r2SCAN+rVV10 gives vacancy-compensated La-doped ZrO₂ (monoclinic, P21/c) with 6.25% La on cation sites and 1.56% vacancies on O sites (εxx = εyy = +3% referred to the polar phase's (111) plane, this phase's own lowest-energy orientation, one SQS realization, Zr₃₀La₂O₆₃) (remark: not checked against measurements) an average clamped static dielectric constant of 22.3, a static permittivity normal to the film at fixed strain, with its long axis at about 55° to the film's normal, its twofold axis at about 55° to the film's normal and the normal within its obtuse angle of 22.2, a tr(ε∞)/3 of 4.97, a lowest principal low-frequency permittivity at constant strain, electronic plus ionic of 18.8, an intermediate principal static dielectric constant (strain-clamped) of 22.8 and a largest eigenvalue of the static dielectric tensor at fixed strain of 25.2.
DFT (PBEsol) gives anatase-type TiO₂ ((100) film at +1% biaxial strain, space group Imma, the ideal anatase cell's axes, single domain at 0 K and fixed strain) (remark: the same calculation in r2SCAN+rVV10 missed its lab check) an average static dielectric constant of 55.3, a static dielectric constant εs normal to the film plane of 56.7, a static εr (E ∥ a) of 56.7, an εb(0) of 78.9 and a c-axis static dielectric constant of 30.4.
DFT (r2SCAN) gives tetragonal P42/nmc HfO₂ with Gd and Ta substituting 6.25% and 6.25% of the cations, respectively (zero stress, one Hf₂₈Gd₂Ta₂O₆₄ special quasirandom structure (SQS)) (remark: the same calculation in r2SCAN+rVV10 missed its lab check; the tetragonal cell is distorted, and is tetragonal only on average; functionals disagree widely) an average clamped static dielectric constant of 59.7, a lowest principal low-frequency permittivity at constant strain, electronic plus ionic of 20.2, an intermediate principal static dielectric constant (strain-clamped) of 54.6 and a largest eigenvalue of the static dielectric tensor at fixed strain of 104.3.
DFT (LDA) predicts that the RP-type layered perovskite Ba₃Zr₂O₇ ((001) film at +2% biaxial strain, space group Cmcm, the ideal Ruddlesden-Popper cell's axes a ≤ b, single domain at 0 K and fixed strain) (remark: not checked against measurements; its symmetry isn't settled) has an average static dielectric constant of 85.4, a static dielectric constant εs normal to the film plane of 21.5, a static εr (E ∥ a) of 117, an εb(0) of 117 and a c-axis static dielectric constant of 21.5.
DFT (PBEsol) predicts that rutile TiO2 with 1 Ta for Ti and 1 N for O in 16 formula units (lowest arrangement found, stress-free, space group Cm, the ideal rutile cell's axes a ≤ b, single domain at 0 K and fixed strain) (remark: the same calculation in r2SCAN+rVV10 missed its lab check; a very soft mode makes the permittivity uncertain along one axis; functionals disagree over twofold along one direction; functionals disagree on how polar it is; the cell is polar, so this may be a frozen ferroelectric's response; undoped rutile TiO2 comes out much too soft) has an average static dielectric constant of 448, a static εr (E ∥ a) of 258, an εb(0) of 258 and a c-axis static dielectric constant of 830.
r2SCAN+rVV10 gives HfO₂ in the polar orthorhombic Pca2_1 phase ((101) epitaxial film, in-plane biaxial strain -3%) (remark: not checked against measurements) an average clamped static dielectric constant of 19.9, a static dielectric constant normal to the film at fixed strain of 21.5, a tr(ε∞)/3 of 4.76, a clamped static relative permittivity along a (long axis) of 18.2, a constant-strain static dielectric constant, b-axis component of 19.8 and an εc at fixed strain (static, polar axis) of 21.6.
DFT (PBEsol) predicts that tetragonal (P42/nmc) ZrO2 with Sc on 6.25% of the cation sites and Mo on 3.12% of the cation sites (stress-free, one quasi-random Zr29Sc2MoO64 cell) (remark: the same calculation in r2SCAN+rVV10 missed its lab check) has an average clamped static dielectric constant of 45.9, a lowest principal low-frequency permittivity at constant strain, electronic plus ionic of 21.4, an intermediate principal static dielectric constant (strain-clamped) of 58.0 and a largest eigenvalue of the static dielectric tensor at fixed strain of 58.4.
DFT (PBEsol) predicts that lanthanum- and titanium-doped Pca2_1 Hf₀.₅Zr₀.₅O₂ with the two dopants on 6.25% and 3.12% of the cation sites respectively and 1.56% of the O sites vacant for charge compensation (zero stress, one Zr₁₅Hf₁₄La₂TiO₆₃ special quasirandom structure (SQS)) has an average clamped static dielectric constant of 26.6, a clamped static relative permittivity along a (long axis) of 23.2, a constant-strain static dielectric constant, b-axis component of 28.2 and an εc at fixed strain (static, polar axis) of 28.3.
hybrid DFT (HSE06) predicts that monoclinic (P21/c) Hf0.5Zr0.5O2 with La on 6.25% of the cation sites and P on 6.25% of the cation sites (stress-free, one quasi-random Hf14Zr14La2P2O64 cell) has an average clamped static dielectric constant of 18.7, a lowest principal low-frequency permittivity at constant strain, electronic plus ionic of 16.3, an intermediate principal static dielectric constant (strain-clamped) of 18.6 and a largest eigenvalue of the static dielectric tensor at fixed strain of 21.2.
DFT (r2SCAN) predicts that polar orthorhombic (Pca21) HfO2 with Ce on 6.25% of the cation sites ((001) film at -2% biaxial strain, one quasi-random Hf30Ce2O64 cell) (remark: not checked against measurements) has an average clamped static dielectric constant of 21.2, a static dielectric constant normal to the film at fixed strain of 22.6, a tr(ε∞)/3 of 4.87, a clamped static relative permittivity along a (long axis) of 18.8, a constant-strain static dielectric constant, b-axis component of 22.3 and an εc at fixed strain (static, polar axis) of 22.6.
DFT (PBEsol) gives the polar Pca2₁ phase of ZrO₂ with 6.25 cat.% Sc and compensating vacancies on 1.56% of O sites ((001) growth plane, +1% biaxial strain, disorder represented by a single quasi-random Zr₃₀Sc₂O₆₃ supercell) (remark: not checked against measurements) an average clamped static dielectric constant of 27.3, a static dielectric constant normal to the film at fixed strain of 28.8, a tr(ε∞)/3 of 5.45, a clamped static relative permittivity along a (long axis) of 23.1, a constant-strain static dielectric constant, b-axis component of 29.9 and an εc at fixed strain (static, polar axis) of 28.8.
DFT (r2SCAN) gives the polar Pca2₁ phase of Hf₀.₅Zr₀.₅O₂ with 12.5 cat.% Nd and compensating vacancies on 3.12% of O sites (zero stress, one Hf₁₄Zr₁₄Nd₄O₆₂ special quasirandom structure (SQS)) an average clamped static dielectric constant of 25.2, a clamped static relative permittivity along a (long axis) of 21.6, a constant-strain static dielectric constant, b-axis component of 25.8 and an εc at fixed strain (static, polar axis) of 28.3.
DFT (LDA) gives the tetragonal (P42/nmc) phase of ZrO₂ doped with Zn on 3.12% of cation sites, with 1.56% of the O sites vacant for charge compensation (εxx = εyy = 0% referred to the polar phase's (001) plane, this phase's own lowest-energy orientation, one SQS realization, Zr₃₁ZnO₆₃) (remark: the same calculation in r2SCAN+rVV10 missed its lab check) an average clamped static dielectric constant of 43.3, a clamped out-of-plane static dielectric constant with the c axis lying in the film plane of 55.2, a lowest principal low-frequency permittivity at constant strain, electronic plus ionic of 20.1, an intermediate principal static dielectric constant (strain-clamped) of 54.3 and a largest eigenvalue of the static dielectric tensor at fixed strain of 55.6.
DFT (r2SCAN) gives monoclinic (P21/c) HfO2 with Gd on 12.5% of the cation sites and compensating vacancies on 3.12% of the O sites (clamped to the polar phase's (001) plane at -2% biaxial strain, in its own lowest orientation, one quasi-random Hf28Gd4O62 cell) (remark: not checked against measurements) an average clamped static dielectric constant of 17.0, an out-of-plane static permittivity at fixed strain, long axis along the film normal and twofold axis in plane of 15.3, a tr(ε∞)/3 of 4.49, a lowest principal low-frequency permittivity at constant strain, electronic plus ionic of 14.9, an intermediate principal static dielectric constant (strain-clamped) of 17.7 and a largest eigenvalue of the static dielectric tensor at fixed strain of 18.5.
DFT (LDA) gives Ce-doped tetragonal Hf₀.₅Zr₀.₅O₂ (P42/nmc) with 6.25% of the cation sites substituted (εxx = εyy = +1% referred to the polar phase's (111) plane, this phase's own lowest-energy orientation, one SQS realization, Hf₁₅Zr₁₅Ce₂O₆₄) (remark: the same calculation in r2SCAN+rVV10 missed its lab check; functionals disagree widely) an average clamped static dielectric constant of 51.7, an out-of-plane static dielectric constant (constant strain, fourfold axis ~55° from the surface normal) of 37.9, a lowest principal low-frequency permittivity at constant strain, electronic plus ionic of 20.4, an intermediate principal static dielectric constant (strain-clamped) of 52.5 and a largest eigenvalue of the static dielectric tensor at fixed strain of 82.3.
hybrid DFT (HSE06) gives Pca2₁ HfO₂ with Mg on 6.25% and Ta on 12.5% of the cation sites (zero stress, one Hf₂₆Ta₄Mg₂O₆₄ special quasirandom structure (SQS)) an average clamped static dielectric constant of 22.3, a clamped static relative permittivity along a (long axis) of 19.3, a constant-strain static dielectric constant, b-axis component of 24.2 and an εc at fixed strain (static, polar axis) of 23.3.